Formula  Symmetry  Case  Functional  Remark  Result
cobalt monoaluminide  Pm-3m, no. 221  free-standing 0.41 nm thick (111) film, 5 atomic planes, both outermost planes Al, [10-1] transport at 300 K  r2SCAN on rescaled PBEsol geometries  not checked against measurements  width-normalised ballistic conductance for a chemical potential shift of -0.2 eV 5.43 G₀/nm; width-normalised ballistic conductance for a chemical potential shift of -0.1 eV 5.71 G₀/nm; width-normalised ballistic conductance for a chemical potential shift of +0.1 eV 3.14 G₀/nm; width-normalised ballistic conductance for a chemical potential shift of +0.2 eV 3.49 G₀/nm
IrAl  Pm-3m  free-standing 1.06 nm thick (110) film, 5 atomic layers, with 7.9 F atoms/nm² adsorbed in an ordered layer on the top face, 300 K, current along [1-10]  RPBE on rescaled r2SCAN geometries  not checked against measurements  width-normalized ballistic conductance 4.91 G₀/nm; specific ballistic conductance Gb/A 0.355 ×10¹⁵ S/m²; bulk-normalized ballistic conductance per area 1.10; (σ/τ)/(σ/τ)_bulk at equal constant τ 0.772; fraction of the adsorbate-free film's ballistic conductance along the same lattice direction 0.672
RuAl  Pm-3m  free-standing 0.75 nm thick (100) film, 5 atomic layers, both faces Al-terminated, with 5.6 Cl atoms/nm² adsorbed in an ordered layer on the top face, 300 K, current along [011]  RPBE on rescaled r2SCAN geometries  not checked against measurements  width-normalised ballistic conductance for a chemical potential shift of -0.2 eV 8.15 G₀/nm; width-normalised ballistic conductance for a chemical potential shift of -0.1 eV 7.25 G₀/nm; width-normalised ballistic conductance for a chemical potential shift of +0.1 eV 4.94 G₀/nm; width-normalised ballistic conductance for a chemical potential shift of +0.2 eV 5.08 G₀/nm
nickel monoaluminide  Pm-3m, no. 221  free-standing 0.74 nm thick (111) film, conduction along [1-21] at 300 K, ordered array of 7.1 oxygen adatoms per nm² on the upper face of 9 atomic layers ending in aluminum on both sides  RPBE on rescaled r2SCAN geometries  not checked against measurements  width-normalised ballistic conductance for a chemical potential shift of -0.2 eV 5.30 G₀/nm; width-normalised ballistic conductance for a chemical potential shift of -0.1 eV 4.86 G₀/nm; width-normalised ballistic conductance for a chemical potential shift of +0.1 eV 6.83 G₀/nm; width-normalised ballistic conductance for a chemical potential shift of +0.2 eV 6.26 G₀/nm
molybdenum  Im-3m, no. 229  free-standing 0.63 nm thick (100) film, 4-atomic-layer slab, ordered H adsorption on the top side at a coverage of 10.1 × 10¹⁴ atoms/cm², conduction along [011] at 300 K  r2SCAN  not checked against measurements  width-normalized ballistic conductance 8.39 G₀/nm; specific ballistic conductance Gb/A 1.03 ×10¹⁵ S/m²; bulk-normalized ballistic conductance per area 0.895; (σ/τ)/(σ/τ)_bulk at equal constant τ 0.485
moly disilicide  I4/mmm, no. 139  free-standing 0.59 nm thick (101) film, 6 atomic layers thick, terminated on each side by Si 0.99 Å above the next Mo plane before relaxation, ordered top-side O adsorption at 7.4×10¹⁴ atoms/cm², [1-1-1] transport at 300 K  r2SCAN  not checked against measurements  width-normalized ballistic conductance 3.10 G₀/nm; specific ballistic conductance Gb/A 0.405 ×10¹⁵ S/m²; bulk-normalized ballistic conductance per area 3.00; (σ/τ)/(σ/τ)_bulk at equal constant τ 0.962; fraction of the adsorbate-free film's ballistic conductance along the same lattice direction 0.670
elemental tantalum  Im-3m, no. 229  free-standing 0.67 nm thick (111) film, 7-atomic-layer film with current flowing along [10-1] at 300 K  PBEsol on rescaled r2SCAN geometries  not checked against measurements; functionals differ widely on its moments  width-normalised ballistic conductance for a chemical potential shift of -0.2 eV 6.46 G₀/nm; width-normalised ballistic conductance for a chemical potential shift of -0.1 eV 6.78 G₀/nm; width-normalised ballistic conductance for a chemical potential shift of +0.1 eV 6.13 G₀/nm; width-normalised ballistic conductance for a chemical potential shift of +0.2 eV 4.87 G₀/nm
gold  Fm-3m, no. 225  free-standing 1.17 nm thick (110) film, 8-atomic-layer film with current flowing along [001] at 300 K  PBEsol + non-self-consistent spin-orbit coupling on rescaled r2SCAN geometries  not checked against measurements  width-normalized ballistic conductance 10.3 G₀/nm; specific ballistic conductance Gb/A 0.692 ×10¹⁵ S/m²; bulk-normalized ballistic conductance per area 0.784; (σ/τ)/(σ/τ)_bulk at equal constant τ 0.620
nickel monosilicide  Pnma, no. 62  free-standing 1.84 nm thick (010) film, 11-atomic-layer film with current flowing along [100] at 300 K  PBEsol on rescaled r2SCAN geometries  not checked against measurements  width-normalized ballistic conductance 14.5 G₀/nm; specific ballistic conductance Gb/A 0.614 ×10¹⁵ S/m²; bulk-normalized ballistic conductance per area 0.939; (σ/τ)/(σ/τ)_bulk at equal constant τ 0.709
copper  Fm-3m, no. 225  free-standing 3.1 nm thick (111) film, 15-atomic-layer slab, ordered N adsorption on the top side at a coverage of 9 × 10¹⁴ atoms/cm², conduction along [10-1] at 300 K  RPBE on rescaled r2SCAN geometries  not checked against measurements  width-normalized ballistic conductance 32.1 G₀/nm; specific ballistic conductance Gb/A 0.781 ×10¹⁵ S/m²; bulk-normalized ballistic conductance per area 0.698; (σ/τ)/(σ/τ)_bulk at equal constant τ 0.527; fraction of the adsorbate-free film's ballistic conductance along the same lattice direction 0.705
Pt  Fm-3m  free-standing 0.45 nm thick (111) film, 2 atomic layers, 300 K, current along [1-21]  PBEsol  not checked against measurements  width-normalised ballistic conductance for a chemical potential shift of -0.2 eV 11.1 G₀/nm; width-normalised ballistic conductance for a chemical potential shift of -0.1 eV 11.8 G₀/nm; width-normalised ballistic conductance for a chemical potential shift of +0.1 eV 11.3 G₀/nm; width-normalised ballistic conductance for a chemical potential shift of +0.2 eV 9.08 G₀/nm
cobalt metal  Fm-3m, no. 225  free-standing 1.8 nm thick (111) film, 9-atomic-layer film with current flowing along [1-21] at 300 K  r2SCAN on rescaled PBEsol geometries  not checked against measurements; a lower magnetic state may have been missed  width-normalized ballistic conductance 25.3 G₀/nm; specific ballistic conductance Gb/A 1.07 ×10¹⁵ S/m²; bulk-normalized ballistic conductance per area 0.847; (σ/τ)/(σ/τ)_bulk at equal constant τ 0.858; G↑/(G↑ + G↓) in the ballistic limit (↑ = majority spin) 49 %
tantalum monoarsenide  I41md, no. 109  free-standing 1.8 nm thick (112) film, 16-atomic-layer slab, asymmetrically terminated, topmost layer Ta, 300 K, J ∥ [1-10]  RPBE on rescaled r2SCAN geometries  not checked against measurements; functionals differ widely on its moments  width-normalised ballistic conductance for a chemical potential shift of -0.2 eV 1.90 G₀/nm; width-normalised ballistic conductance for a chemical potential shift of -0.1 eV 2.38 G₀/nm; width-normalised ballistic conductance for a chemical potential shift of +0.1 eV 3.16 G₀/nm; width-normalised ballistic conductance for a chemical potential shift of +0.2 eV 2.98 G₀/nm
copper dialuminide  I4/mcm, no. 140  free-standing 3.11 nm thick (110) film, 29 atomic planes, both surfaces truncated at the Al plane 1.35 Å above the next Al plane, current in the [001] direction at 300 K  RPBE on rescaled r2SCAN geometries  not checked against measurements  width-normalized ballistic conductance 36.2 G₀/nm; specific ballistic conductance Gb/A 0.885 ×10¹⁵ S/m²; bulk-normalized ballistic conductance per area 0.784; (σ/τ)/(σ/τ)_bulk at equal constant τ 0.651
elemental ruthenium  P63/mmc, no. 194  free-standing 0.7 nm thick (10-10) film, conduction along [1-210] at 300 K, 6 layers of atoms, each face ending in Ru and cut 0.78 Å above the layer beneath  r2SCAN  not checked against measurements; magnetic here, unlike the bulk, perhaps spuriously; functionals differ widely on its moments  width-normalized ballistic conductance 14.8 G₀/nm; specific ballistic conductance Gb/A 1.62 ×10¹⁵ S/m²; bulk-normalized ballistic conductance per area 1.11; (σ/τ)/(σ/τ)_bulk at equal constant τ 0.820; G↑/(G↑ + G↓) in the ballistic limit (↑ = majority spin) 50 %
Ir  Fm-3m  free-standing 0.68 nm thick (110) film, 5 atomic layers, with 9.5 O atoms/nm² adsorbed in an ordered layer on the top face, 300 K, current along [001]  PBEsol on rescaled r2SCAN geometries  not checked against measurements  width-normalized ballistic conductance 6.47 G₀/nm; specific ballistic conductance Gb/A 0.740 ×10¹⁵ S/m²; bulk-normalized ballistic conductance per area 0.359; (σ/τ)/(σ/τ)_bulk at equal constant τ 0.151